First-principles data

At the HSE06 level, Cd3Se2Te [P3m1] shows a calculated smallest direct gap of 0.975 eV.
According to HSE06, TaAg3S2Te2 [No. 5] (remark: doubtful) has a CBM effective mass of 0.45 m_0.
At the PET-OMAD-S (machine-learned potential) level, CdAuCsSe2 [No. 67] (-0.75% biaxial strain in the (001) plane) shows an average volume per atom of 29.6 Å^3/atom.
According to SevenNet-0 (machine-learned potential), Mg2Cd4Se5Te [No. 156] (at 0.5 GPa) has a lowest optical-branch frequency at the BZ center (negative for an imaginary mode) of 20.91 cm^-1.
At the SevenNet-0 (machine-learned potential) level, Ru3Nb2La [No. 123] (+2.4% biaxial strain in the (100) plane, other dimensions held) (remark: without LO-TO splitting) shows a highest-frequency Γ mode without LO–TO splitting of 185 cm^-1.
At the PBEsol level, WTi3Zr2C6 [No. 123] (remark: without LO-TO splitting) shows a highest-frequency Γ mode without LO–TO splitting of 695 cm^-1.
According to PBEsol, Ge6STe5 [No. 164] has an elastic stiffness c44 of 67.06 GPa, a ν_VRH of 0.194, a longitudinal sound speed in the polycrystalline material of 4.317 km/s, a speed of sound (shear waves, polycrystal) of 2.660 km/s and an elastic Debye temperature θD of 300.6 K.
According to rVV10, SnHf2SSe5 [No. 156] (+2.4% uniaxial strain along [11-20]) has a strain energy of 4.467 meV per atom and a uniaxial stress σ (positive in tension) of 2.272 GPa.
At the PBEsol level, TaNbAl [I4mm] shows an incompressibility of 166 GPa.
According to vdW-DF3-opt2, Mg2W3O8 [P63mc] (remark: doubtful: the cells may differ in a second way, such as a distortion that only some of them made, so their differences needn't come from the stated change) has an average volume per atom of 11.6 Å^3/atom.
According to PBEsol, SO3 [No. 52] has a lowest optical-branch frequency at the BZ center (negative for an imaginary mode) of 129.5 cm^-1, a lattice thermal conductivity at 300 K, averaged over x, y and z of 12.37 W/(m·K) and a mean κ_lat of the monoisotopic crystal at T = 300 K of 12.38 W/(m·K).
According to PBEsol, Al3CuNi2 [No. 65] (at 5 GPa) has an average volume per atom of 11.7 Å^3/atom.